First-principles data

AlN(000-1) surface with hydrogen adatoms, reaction Mg(C5H5)2(g) + H* → MgC5H5* + C5H6(g) (exchange with a surface group; the molecule's C atom bonds to the surface group's H atom, and the rest of the molecule stays on the surface) at a surface N atom, 75% H coverage of the top-layer atoms, lateral cell area 1.00 nm² by HSE06-D3(BJ)//r2SCAN+rVV10 (remark: not checked against measurements; crowded by its periodic images) => Ea from the adsorbed state 1.43 eV, transition-state energy relative to the separated reactants 0.11 eV, reverse reaction barrier relative to the adsorbed product state 1.14 eV
Ti(0001) whose terrace holds 3.4 Cl atoms per nm², etch step *TiCl2 + *Cl → TiCl3(g) (the Ti is an adatom, and takes Cl from the terrace), surface unit cell of 1.19 nm² by rev-vdW-DF2//r2SCAN+rVV10 (remark: not checked against measurements; its electronic state is in doubt; r2SCAN+rVV10's magnetism here may be an artefact) => ETS − E_intermediate 0.74 eV, Ea,rev (from an intermediate) 0.43 eV
α-quartz SiO2(0001) with 9.7 geminal silanols per nm², etch step (*O)SiF3 + HF(g) + NH3(g) → *OH + NH3(g) + SiF4(g) (HF breaking the last Si-O back bond, with NH3 as the proton's relay; once the site has reacted with 1 HF), 1.44 nm² cell by HSE06-D3(BJ)//r2SCAN+rVV10 (remark: r2SCAN+rVV10 missed its lab check on barriers; a barrierless path may exist; a lower path may exist) => ETS − E_intermediate 1.46 eV, transition-state energy relative to the separated reactants -0.26 eV, activation energy of the reverse reaction, measured from the adsorbed products 1.06 eV, max_(i<j) (Ej − Ei) along the reaction path, including desorption 1.48 eV
otherwise uncovered silicon (001) surface with 2×1 periodicity, reaction NH2* → NH* + H* (decomposition of an adsorbed fragment; the group's H moves to a surface Si atom that is two bonds from its site, and its N atom bonds to a surface Si atom that is bonded to its site) at the two atoms of one dimer (Si-NH2 and Si-H), surface cell area 2.36 nm² by rev-vdW-DF2//r2SCAN+rVV10 (remark: r2SCAN+rVV10 missed its lab check on barriers; a spin crossing wasn't calculated; its electronic state is in doubt) => activation energy barrier (Ea) 1.98 eV, backward reaction barrier 1.27 eV
Si0.5Ge0.5(100)-2×1 with one H saturating the dangling bond of each dimer atom, etch step (*Ge)(*Si)GeF2 + HF(g) → (*Ge)GeF3 + *SiH (HF breaking the Ge-Si back bond; once the site has reacted with 1 HF), reacting Ge with initial Ge–F 1.75, 1.77 Å, Ge–Si 2.39 Å and Ge–Ge 2.43 Å, 2.39 Å bond cleaved, 1.22 nm² supercell by RPBE//r2SCAN+rVV10 (remark: r2SCAN+rVV10 missed its lab check on barriers; one random arrangement of the alloy) => Ea (from the adsorbed state) 1.84 eV, transition-state energy relative to the separated reactants 1.78 eV, ΔE‡_rev 1.69 eV
Ge(111) surface with each topmost Ge atom bonded to one H atom, etch step (*Ge)SiF3 + HCl(g) → *GeH + SiClF3(g) (HCl breaking the last Si-Ge back bond), 1.25 nm² supercell by HSE06-D3(BJ)//r2SCAN+rVV10 (remark: r2SCAN+rVV10 missed its lab check on barriers) => Ea (from the adsorbed state) 1.64 eV, transition-state energy relative to the separated reactants 1.41 eV, activation energy of the reverse reaction starting from the adsorbed products 2.07 eV, ΔE_overall (maximum of later-state minus earlier-state energy, incl. desorption) 1.64 eV
3C-SiC(001)-2×1, otherwise covered with H, reaction H(g) + CH3* → CH4(g) (abstraction by a radical) at a surface Si atom, H on an adjacent Si, 1.52 nm² surface cell by HSE06-D3(BJ)//r2SCAN+rVV10 (remark: r2SCAN+rVV10 missed its lab check on barriers; a higher saddle may lie on the way; the surface has already gained unpaired spins) => Ea from the adsorbed state 1.40 eV
amorphous Si3N4 slab bearing 4.3 NH2 and 4.3 NH per square nanometer of surface, etch step (*N)3SiF + HCl(g) → (*N)2SiClF + *NH (HCl breaking the Si-N back bond), at the Si atom initially bonded to one F (1.60 Å) and three N (1.73, 1.76, 1.78 Å), 1.73 Å bond cleaved, 1.16 nm² surface cell by HSE06-D3(BJ)//r2SCAN+rVV10 (remark: r2SCAN+rVV10 missed its lab check on barriers; a higher saddle may lie on the way; a lower path may exist; a proton is already shared or passed in the adsorbed state; its edge-sharing tetrahedra may be unusually reactive; one patch of a glass that a learned potential made; one site of one small amorphous model; the surface is metastable, as it has a lower form) => Ea (from the adsorbed state) 1.69 eV